Calculated properties

Formula	Space group	Functional	Double refraction	Refractive index	lab value
trigonal Cd1 Mg2 O3	P-3m1	HSE06, of the electrons alone, at long wavelengths	0.013	1.906	-
tetragonal Ga2 Si1 Te1	I-42d	HSE06, of the electrons alone, at long wavelengths	0.032	3.394	-
ZnAlSbTe	Pmn21	r²SCANh, of the electrons alone, at long wavelengths	0.014	2.924	-
Ag2S3	C2/c	HSE06, of the electrons alone, at long wavelengths	0.465	2.179	-
BaCa2(AsO4)2	R-3	HSE06, of the electrons alone, at long wavelengths	0.009	1.760	-
smirnite (Bi2O2(TeO3))	-	PBE0, of the electrons alone, at long wavelengths	0.069	2.137	refractive index 2.36 (smirnite, at 589 nm, middle principal value)
triclinic La4 O24 Te3 Ti5	P1	r²SCANh, of the electrons alone, at long wavelengths	0.207	2.062	-
triclinic CuV2O6 (copper(II) metavanadate)	P-1	HSE06, on the structure from r²SCAN+U, of the electrons alone, at long wavelengths	0.152	2.125	-
trigonal As2 Mg2 Zn1	P3m1	r²SCAN, of the electrons alone, at long wavelengths	0.072	3.291	-
tetragonal Br6 Se1 Tl2	I4/m	HSEsol, of the electrons alone, at long wavelengths	0.000	2.337	-
Fe-langasite Sr3Fe3SbSi2O14	-	HSE06, on the structure from r²SCAN+U, of the electrons alone, at long wavelengths	0.043	1.824	-
wolframite indium orthotantalate	P2/c	r²SCANh, of the electrons alone, at long wavelengths	0.076	2.071	-
tetragonal Ag2 Ba1 S4 Si1	I-42m	r²SCAN, of the electrons alone, at long wavelengths	0.189	2.397	-
orthorhombic Ce1 O14 Zr6	Pmm2	r²SCANh, of the electrons alone, at long wavelengths	0.094	2.241	-
Ca4Nb2O9	P-3c1	r²SCAN, of the electrons alone, at long wavelengths	0.028	1.950	-
trigonal Ge1 In1 Te3	P-31m	r²SCAN, of the electrons alone, at long wavelengths	0.678	3.435	-